Calculated properties

Within r2SCAN+rVV10, Au2Rb4AsP in Amm2, #38 is found to have a formation energy of -0.6 eV/atom. Ca4Sr2Ba in P3m1, #156 was studied in r²SCAN, where its formation energy equals 0.0 eV/atom. Within r2SCAN+rVV10, cubic AgCs2SbBr6 is found to have a formation energy of -1.2 eV/atom. Within r²SCAN, MoCr2Ge in Ama2 is found to have a formation energy of 0.0 eV/atom. Within r²SCAN, Pd2RhSc4 in Cmmm, #65 is found to have a formation energy of -0.8 eV/atom. Within r2SCAN+rVV10, TlAgThCl6 in P-31c is found to have a formation energy of -1.8 eV/atom. Within r²SCAN, BiSrLiS3 in P21/m, #11 is found to have a formation energy of -1.4 eV/atom. Within r2SCAN+U, CoNpF6 in C2/m is found to have a formation energy of -3.4 eV/atom. Ba2YbAg5S6 in C2/m was studied in r²SCAN, where its formation energy equals -1.2 eV/atom. Sc3Co in P212121 was studied in r²SCAN, where its formation energy equals -0.1 eV/atom. Within r²SCAN, Pt3PdGe4 in Pm, #6 is found to have a formation energy of -0.5 eV/atom. BiGa3In3 in R-3, #148 was studied in r²SCAN, where its formation energy equals 0.1 eV/atom. Within r²SCAN, LiNa2KH4 in Cmcm, #63 is found to have a formation energy of -0.3 eV/atom. Within r²SCAN, Al9Ni3La2 in C2/c, #15 is found to have a formation energy of -0.5 eV/atom. Within r²SCAN, AgPtMgBa in R3m, #160 is found to have a formation energy of -0.6 eV/atom. Ba3Au2Zn4 in C2/m was studied in r²SCAN, where its formation energy equals -0.5 eV/atom.